HSE06 on r²SCAN+rVV10 geometries predicts that polar orthorhombic (Pca21) ZrO2 with Ce on 6.25% of the cation sites ((001) film at +2% biaxial strain, one quasi-random Zr30Ce2O64 cell, uniform polarization reversal through the tetragonal structure) (remark: the tetragonal structure is no minimum here, so the path may pass by others) has a theoretical band gap (at the transition state) of 4.09 eV.